Computed values

Q: What does r2SCAN with HSE06 band edges give for an interstitial N atom in Ge (each chemical potential set to the energy per atom of the pure element) (remark: an unsure finite-size correction; a lower state may be missing; not checked against measurements)?
A: The defect formation energy E^f for a mid-gap Fermi level is 2.67 eV and the most stable charge state with the Fermi level at midgap is -1 e.

Q: What does r2SCAN with HSE06 band edges give for an interstitial Fe atom in monoclinic GaAl₇N₈ (space group Cm, monoclinic) (ordered alloy, chemical potentials referenced to the elemental phases) (remark: a lower state may be missing; not checked against measurements)?
A: The defect formation energy E^f for a mid-gap Fermi level is 5.77 eV and the most stable charge state with the Fermi level at midgap is 1 e.

Q: What does HSE06 give for an interstitial Si atom in ZnTe (each chemical potential set to the energy per atom of the pure element) (remark: a lower state may be missing; not checked against measurements)?
A: The defect formation energy E^f for a mid-gap Fermi level is 4.10 eV, the most stable charge state with the Fermi level at midgap is 2 e, the formation energy (charge +2, Fermi level at VBM) is 1.78 eV and the formation energy (charge 0, Fermi level at VBM) is 4.17 eV.

Q: What does HSE06 give for Cd incorporated on the Zr sublattice in t-ZrO₂ (each chemical potential set to the energy per atom of the pure element) (remark: a hybrid suits this metal reservoir poorly; not checked against measurements)?
A: The defect formation energy E^f for a mid-gap Fermi level is 8.00 eV, the most stable charge state with the Fermi level at midgap is -2 e, the formation energy (charge 0, Fermi level at VBM) is 10.70 eV and the formation energy (charge -2, Fermi level at VBM) is 13.74 eV.

Task: estimate the HSE06 result for Ge incorporated on the Ga sublattice in GaN (each chemical potential set to the energy per atom of the pure element) (remark: not checked against measurements).
Answer: defect formation energy E^f for a mid-gap Fermi level 0.37 eV, most stable charge state with the Fermi level at midgap 1 e and formation energy (charge +1, Fermi level at VBM) -1.24 eV

Task: estimate the r2SCAN+rVV10 with HSE06 band edges result for N incorporated on the Se sublattice in 3R-InSe (Wyckoff 3a site with 3 In neighbours, mean distance 2.65 Å, chemical potentials set to the elemental phases) (remark: not checked against measurements).
Answer: defect formation energy E^f for a mid-gap Fermi level 2.70 eV and most stable charge state with the Fermi level at midgap -1 e

Q: What does rev-vdW-DF2 with HSE06 band edges give for F incorporated on the Se sublattice in orthorhombic GeAsSe (space group Pnna, orthorhombic) (each chemical potential set to the energy per atom of the pure element) (remark: not checked against measurements)?
A: The defect formation energy E^f for a mid-gap Fermi level is -1.61 eV and the most stable charge state with the Fermi level at midgap is 1 e.

Q: What does r2SCAN with HSE06 band edges give for an interstitial Ar atom in B-Ta₂O₅ (each chemical potential set to the energy per atom of the pure element) (remark: a lower state may be missing; not checked against measurements)?
A: The defect formation energy E^f for a mid-gap Fermi level is 4.93 eV and the most stable charge state with the Fermi level at midgap is 0.00 e.

Q: What does HSE06 give for Sc incorporated on the Ti sublattice in rutile (TiO₂) (each chemical potential set to the energy per atom of the pure element) (remark: a hybrid suits this metal reservoir poorly; not checked against measurements)?
A: The defect formation energy E^f for a mid-gap Fermi level is 0.10 eV, the most stable charge state with the Fermi level at midgap is -1 e, the formation energy (charge +1, Fermi level at VBM) is 1.12 eV and the formation energy (charge -1, Fermi level at VBM) is 1.81 eV.

Q: What does r2SCAN with HSE06 band edges give for an interstitial Fe atom in 3C-SiC (each chemical potential set to the energy per atom of the pure element) (remark: a lower state may be missing; not checked against measurements)?
A: The defect formation energy E^f for a mid-gap Fermi level is 4.70 eV and the most stable charge state with the Fermi level at midgap is 2 e.

Q: What does HSE06 give for Cd incorporated on the Ge sublattice in tetragonal GeSi₃ (space group P4̄m2, tetragonal) (ordered alloy, chemical potentials referenced to the elemental phases) (remark: not checked against measurements)?
A: The defect formation energy E^f for a mid-gap Fermi level is 2.71 eV, the most stable charge state with the Fermi level at midgap is -1 e, the formation energy (charge 0, Fermi level at VBM) is 2.78 eV, the formation energy (charge -1, Fermi level at VBM) is 3.17 eV and the formation energy (charge -2, Fermi level at VBM) is 3.88 eV.

Task: estimate the HSE06 result for As incorporated on the S sublattice in cubic CdS (space group F4̄3m, cubic) (each chemical potential set to the energy per atom of the pure element) (remark: not checked against measurements).
Answer: defect formation energy E^f for a mid-gap Fermi level 2.61 eV, most stable charge state with the Fermi level at midgap -1 e, formation energy (charge +3, Fermi level at VBM) 1.23 eV, formation energy (charge +1, Fermi level at VBM) 2.07 eV, formation energy (charge 0, Fermi level at VBM) 2.66 eV and formation energy (charge -1, Fermi level at VBM) 3.67 eV

Q: What does r2SCAN+rVV10 with HSE06 band edges give for Cr incorporated on the In sublattice in cubic In₃AlAs₄ (space group P4̄3m, cubic) (ordered alloy, chemical potentials referenced to the elemental phases) (remark: not checked against measurements)?
A: The defect formation energy E^f for a mid-gap Fermi level is 1.30 eV and the most stable charge state with the Fermi level at midgap is 0.00 e.

Task: estimate the rev-vdW-DF2 with HSE06 band edges result for N on O's site in β-Ga2O3 (space group C2/m) (on the 4i site with 3 Ga neighbours at a mean 1.87 Å, with the pure elements as reservoirs) (remark: not checked against measurements).
Answer: defect formation energy E^f for a mid-gap Fermi level 4.42 eV and most stable charge state with the Fermi level at midgap 0.00 e

Q: What does rev-vdW-DF2 with HSE06 band edges give for As incorporated on the O sublattice in argutite (GeO₂) (each chemical potential set to the energy per atom of the pure element) (remark: an unsure finite-size correction; not checked against measurements)?
A: The defect formation energy E^f for a mid-gap Fermi level is 6.61 eV and the most stable charge state with the Fermi level at midgap is 5 e.

Q: What does HSE06 give for In incorporated on the Zr sublattice in triclinic HfZrO₄ (space group P1̄, triclinic) (ordered alloy, chemical potentials referenced to the elemental phases) (remark: a hybrid suits this metal reservoir poorly; not checked against measurements)?
A: The defect formation energy E^f for a mid-gap Fermi level is 6.57 eV, the most stable charge state with the Fermi level at midgap is -1 e, the formation energy (charge +2, Fermi level at VBM) is 6.86 eV, the formation energy (charge +1, Fermi level at VBM) is 7.45 eV and the formation energy (charge -1, Fermi level at VBM) is 9.29 eV.

Task: estimate the r2SCAN with HSE06 band edges result for P incorporated on the Y sublattice in cubic Y₂O₃ (at the 24d position, 6 × O at ⟨d⟩ = 2.28 Å, all Δμ = 0 relative to the elements) (remark: not checked against measurements).
Answer: defect formation energy E^f for a mid-gap Fermi level 5.32 eV and most stable charge state with the Fermi level at midgap 2 e

Task: estimate the rev-vdW-DF2 with HSE06 band edges result for Na on Zn's site in wurtzite ZnO (space group P63mc) (with the pure elements as reservoirs) (remark: not checked against measurements).
Answer: defect formation energy E^f for a mid-gap Fermi level 1.54 eV and most stable charge state with the Fermi level at midgap -1 e

Q: What does r2SCAN with HSE06 band edges give for interstitial F in Cu2O (space group Pn-3m) (with the pure elements as reservoirs) (remark: a lower state may be missing; not checked against measurements)?
A: The defect formation energy E^f for a mid-gap Fermi level is -1.94 eV and the most stable charge state with the Fermi level at midgap is -1 e.

Q: What does rev-vdW-DF2 with HSE06 band edges give for Ru incorporated on the Al sublattice in AlSb (each chemical potential set to the energy per atom of the pure element) (remark: not checked against measurements)?
A: The defect formation energy E^f for a mid-gap Fermi level is 2.66 eV and the most stable charge state with the Fermi level at midgap is 0.00 e.

Task: estimate the rev-vdW-DF2 with HSE06 band edges result for H on N's site in Al7BN8 (space group Cm) (an ordered alloy, on the 2a site with 1 B + 3 Al neighbours at a mean 1.83 Å, with the pure elements as reservoirs) (remark: not checked against measurements).
Answer: defect formation energy E^f for a mid-gap Fermi level 3.71 eV and most stable charge state with the Fermi level at midgap 2 e

Q: What does rev-vdW-DF2 with HSE06 band edges give for an interstitial Pd atom in α-GeTe (space group R3m, rhombohedral) (each chemical potential set to the energy per atom of the pure element) (remark: a lower state may be missing; not checked against measurements)?
A: The defect formation energy E^f for a mid-gap Fermi level is 0.32 eV and the most stable charge state with the Fermi level at midgap is 0.00 e.

Q: What does HSE06 give for Bi incorporated on the In sublattice in InP (each chemical potential set to the energy per atom of the pure element) (remark: not checked against measurements)?
A: The defect formation energy E^f for a mid-gap Fermi level is 2.10 eV, the most stable charge state with the Fermi level at midgap is 1 e, the formation energy (charge +2, Fermi level at VBM) is 1.08 eV, the formation energy (charge +1, Fermi level at VBM) is 1.39 eV and the formation energy (charge 0, Fermi level at VBM) is 2.18 eV.

Task: estimate the r2SCAN with HSE06 band edges result for Y incorporated on the Si sublattice in alpha-Si₃N₄ (space group P31c, trigonal) (Wyckoff 6c, CN = 4 (N), d_avg = 1.74 Å, μ_i = μ_i(elemental phase)) (remark: not converged with the cell's size; not checked against measurements).
Answer: defect formation energy E^f for a mid-gap Fermi level 1.46 eV and most stable charge state with the Fermi level at midgap -1 e